compound; symmetry; system; theory; remark; result
B1 Co6 Pb1 Sn1; F-43m; -; MACE-MPA-0 (machine-learned potential); -; "polycrystalline transverse sound velocity 2.433 km s⁻¹; elastic Debye temperature θD 350.6 K"
CoPtNi6 intermetallic; P-6m2; neutral Ni vacancy defect (site 1 of 2), relative to the pure elements, supercell of 24 atoms; DFT (PBEsol); -; defect formation enthalpy ΔHf 1.47 eV
Ti3MoCu2 intermetallic; P4/mmm; -; hybrid DFT (HSE06); -; "near-Fermi-level density of states (DOS, window half-width ≈ 0.4 eV) 0.809 states/eV per atom; elastic stiffness constant C11 216.8 GPa; elastic stiffness constant C12 110.9 GPa; elastic stiffness constant C13 110.8 GPa; elastic stiffness constant C33 167.9 GPa; elastic stiffness constant C44 -33.37 GPa"
Pd8ZnIn2 intermetallic; -; (110)-cut slab, roughly 12 angstroms thick, using the ordered phase's crystallographic axes, outermost indium atoms replaced by thallium; hybrid DFT (HSE06); -; computed bandgap 0.00 eV
barium hexaboride; Pm-3m; Cl substituting for B, 8.33% Cl-doped; DFT (PBEsol); -; "avg. dopant–NN distance (5 neighbors) 2.569 Å; volume change per atom 11.23 %"
InSbSe3; -; Ti substituting for In in a sheet, 1 in 4; hybrid DFT (HSE06); doubtful: it includes the strain energy of another functional's geometry; energy of substitution -1.65 eV
La3Pt2Cu4 intermetallic; -; (001)-cut slab, ~8 Å thick ({10-11} of the parent hexagonal lattice), outermost Cu replaced by Au; hybrid DFT (HSE06); -; computed bandgap 0.00 eV
Ba2Au3Zn4Sn; P-4m2; neutral C interstitial, 30-atom cell; DFT (PBEsol); doubtful: it relaxed to a cell whose proportions differ from the given one's by over 8%; near-Fermi-level density of states (DOS, window half-width ≈ 0.4 eV) 0.433 states/eV per atom
HgGa2Se2 (mercury gallium selenide); C2/m; -; hybrid DFT (HSE06); doubtful; average electron effective mass 0.25 m0
copper germanium sulfide; Imm2; Mn substituting for Ge, 1 of 5 replaced; DFT (r2SCAN); -; "a-axis lattice constant 3.719 Å; b lattice parameter 11.10 Å; lattice constant c 5.319 Å; avg. dopant–NN distance (4 neighbors) 2.351 Å; volume change per atom -0.017 %"
MgRuRhSi; F-43m; (110) surface, 8.4 Å film; DFT (LDA); doubtful; near-Fermi-level density of states (DOS, window half-width ≈ 0.2 eV) 0.628 states/eV per atom
Mg2Cd4ZnSe7 (magnesium cadmium zinc selenide); R3m; neutral Mg vacancy defect (site 1 of 2), supercell of 42 atoms; DFT (r2SCAN); doubtful: the moment doesn't fit the electron count, so bands are partly filled on this k-mesh; "computed largest energy gap near the Fermi level 1.239 eV; computed HOMO-LUMO energy gap ΔEHL 0.000 eV"
NbO-type tungsten mononitride; -; (110) slab, 3.9 Å thick film; r2SCAN+SOC; -; near-Fermi-level density of states (DOS, window half-width ≈ 0.2 eV) 0.666 states/eV per atom
SrAgCrSe3; P21/m; Br substituting for Se (next to 3 Ag and 1 Cr), 16.7% Br; HSE12s; -; "total magnetization of the cell 7 Bohr magnetons; maximum atom-resolved spin moment 3.749 Bohr magnetons"
Cs2PtIClBr2; Pm; -; PET-OMat-S (machine-learned potential); -; average volume per atom 45.2 A^3/atom
S7 Te1 Zr4; Cm; -; rVV10; -; ZrTe2–ZrS2 mixing energy (P63mc endmembers as reference) 6.553 meV per atom
Ta6NbN7 (tantalum niobium nitride); Pm; W substituting for Ta (site 2 of 3), 1 of 12 replaced; MS-B86bl; doubtful: it includes the strain energy of another functional's geometry; energy of substitution 1.89 eV
Ni5Sn; R32; neutral Ni vacancy (next to 10 Ni and 2 Sn), 24-atom cell; DFT (r2SCAN); -; "near-Fermi-level density of states (DOS, window half-width ≈ 0.4 eV) 1.128 states/eV per atom; spin polarisation of the electronic states near the Fermi level -51.05 %; maximum atom-resolved spin moment 0.631 Bohr magnetons"
Mo2 S3 Se3 Ti1; Cm; -; rVV10; -; near-Fermi-level density of states (DOS, window half-width ≈ 0.4 eV) 0.439 states/eV per atom
In3Ga9Al12Ge2As22; P1; close pair; CHGNet 0.3.0 (machine-learned potential); -; energy change ΔE on forming the pair from isolated defects -0.096 eV
Hf2 S3 Se3 Zr1; Cm; -; r2SCAN+D3(BJ); -; average volume per atom 23.9 A^3/atom
As2 Cd1 Cu5 S6 Se2; P1; intermediate pair configuration; DFT (r2SCAN); -; "near-Fermi-level density of states (DOS, window half-width ≈ 0.4 eV) 0.291 states/eV per atom; energy change ΔE on forming the pair from isolated defects -0.073 eV"
KNa2P (potassium sodium phosphide); Pmmn; (010) slab, 16.0 Å thick film; PBEsol+D3(BJ)-ATM; -; valence band maximum below the vacuum level 2.65 eV
Sc9NbGe6 (scandium niobium germanide); P-31m; long dopant–dopant distance; DFT (LDA); doubtful: the average over energy may be far from the value at the Fermi level itself, and can even change the other way; near-Fermi-level density of states (DOS, window half-width ≈ 0.4 eV) 0.735 states/eV per atom